Calculations on Ca3Ir4Si4 (I-43m) with r²SCAN yield a NN Ir–Si separation of 2.28 Å and a NN Ca–Si separation of 3.04 Å. Calculations on Sc2Pt4GaAl (P-3m1) with r²SCAN yield a NN Pt–Al separation of 2.57 Å, a NN Pt–Ga separation of 2.58 Å and a NN Sc–Pt separation of 2.81 Å. Calculations on Rb2BePo2 (Ibam, no. 72) with r2SCAN+rVV10 yield a NN Be–Po separation of 2.61 Å and a NN Rb–Be separation of 3.64 Å. With r2SCAN+U+rVV10, we obtain for RbPuTiBr6 (Cc, no. 9) a NN Ti–Br separation of 2.71 Å, a NN Pu–Br separation of 2.87 Å and a NN Rb–Br separation of 3.36 Å.